At the r²SCAN level, MgCu2SnSe3Te (space group Cm) (remark: without LO-TO splitting) shows a highest-frequency Γ mode without LO–TO splitting of 289 cm^-1.